First-principles data

Q: What does r²SCAN+rVV10 give for Ac2RhBr (R-3m)?
A: The ρλ figure of merit along the worst transport axis is 435 ×10⁻¹⁶ Ω m².